First-principles data

With r²SCAN, we obtain for Hf3NbC4 (space group P63/mmc) a mean atomic volume of 12 Å³ per atom.

Calculations on the Ba23HgSb8(BO3)8(10-12) surface (space group P3m1) with r²SCAN (remark: may be polar) yield an E_surf of 0.6 J m-2.

With GGA-PBEsol, we obtain for Ca6Mg23 (space group Fm-3m) a heat of formation of -0.1 eV per atom.

With DD-RSH-CAM with spin-orbit coupling, we obtain for NaLaHf2O6 (space group Pmn21) a calculated bandgap of 7.0 eV.

With r2SCAN+rVV10, we obtain for the (211) surface of pyrochlore Pb2Ta2O7 (space group Fd-3m) a valence band maximum below the vacuum level of 5.5 eV.

Calculations on MgBeSi2P4 (space group I-4) with LAK yield a net spin moment of 0.0 μB/atom.

With r2SCAN+rVV10, we obtain for the Na2Ba2O3(0001) surface (space group R-3m) (remark: about 0.6 eV more on a face of like energy) a semilocal ionization energy of 2.77 eV and an electron affinity χ from a semilocal functional of -0.38 eV.

With r2SCAN+D4, we obtain for Li2Bi4Te (space group R-3m) a bulk elastic modulus of 23 GPa.

Calculations on Ru4SeS7 (space group Pm) with HSE yield a calculated smallest direct gap of 2.18 eV and a calculated E_gap with SO coupling of 1.59 eV.

Calculations on ScMnFe5InSn5 (space group Cmmm) with r²SCAN yield a net spin moment of 0.0 μB/atom.

Calculations on YCuThTe4 (space group P2/m) with HSE yield a calculated bandgap of 1.4 eV.

Calculations on MgGaCrO4 (space group Imma) with r²SCAN yield a calculated bandgap of 3.1 eV.

With r²SCAN, we obtain for BiTi3O6 (space group P-1) a mean atomic volume of 15 Å³ per atom.

With r²SCAN, we obtain for BaAc4NiS4 (space group Cmcm) a heat of formation of -1.9 eV per atom.

With r²SCAN, we obtain for the CoIr2(0001) surface (space group P-3m1) an E_surf of 1.9 J m-2.

Calculations on NaInSn3Se2S6 (space group P-3m1) with HSE yield a calculated bandgap of 2.0 eV.

With r²SCAN, we obtain for Nb12Si11B (space group Amm2) a heat of formation of -0.6 eV per atom.

With r²SCAN, we obtain for Mg15Hf16WN32 (space group Pmm2) a shear modulus of 161 GPa and a Young modulus of 385 GPa.

As measured, PbO (phase not stated) has a density of 9.5 g/cm³ (given as relative density) and a cohesive energy of 662 kJ/mol, or 3.43 eV per atom (heats of formation). Calculations on PbO (space group Pnma) with r2SCAN+rVV10 yield a density ρ of 9.87 g/cm3, a decomposition energy ΔEd (compound minus competing phases) of 35 meV atom⁻¹ and a cohesive energy of 4.21 eV per atom.

Calculations on Ag2S (space group Cmcm) with r2SCANh yield a net spin moment of 0.0 μB/atom.

With r2SCAN+U+rVV10, we obtain for VS2 (space group P1) (remark: the magnetic order is undecided) a maximum atomic magnetic moment μ_max of 1.25 Bohr magnetons, a saturation magnetisation μ_0M_s of 0.21 T, a magnitude of the spin polarisation P at the Fermi energy of 71 % and an energy of the lowest non-ferromagnetic order relative to the ferromagnetic state of 1 meV per magnetic atom.

With r2SCAN+rVV10, we obtain for the Lu2HfSnS6(01-12) surface (space group R3) an E_surf of 0.7 J m-2.

Calculations on La2In3Pb5 (space group Cmmm) with r²SCAN yield a density ρ of 9.33 g/cm3, a decomposition energy ΔEd (compound minus competing phases) of 66 meV atom⁻¹, a cohesive energy of 3.31 eV per atom and a total density of states (TDOS) at EF of 0.50 per eV per atom.

With HSE, we obtain for Hf2N2Po (space group Immm) a calculated smallest direct gap of 1.05 eV, a calculated E_gap with SO coupling of 0.75 eV, a density ρ of 9.98 g/cm3 and a decomposition energy ΔEd (compound minus competing phases) of 32 meV atom⁻¹.